Simulation summary

Mg7In2 [P-31m] by MACE-MPA-0 (machine-learned potential) -> lowest optical phonon frequency at Γ (imaginary shown as negative) 62.69 1/cm
Sc5CoAg4 [P4/mmm] by DFT-PBEsol -> lowest optical phonon frequency at Γ (imaginary shown as negative) 48.18 1/cm
Ti3Co2Cu [P-3m1] by DFT-r2SCAN -> lowest optical phonon frequency at Γ (imaginary shown as negative) 95.72 1/cm
Ni2AuSn2Sb2 [R-3m] by SevenNet-0 (machine-learned potential) -> lowest optical phonon frequency at Γ (imaginary shown as negative) 39.03 1/cm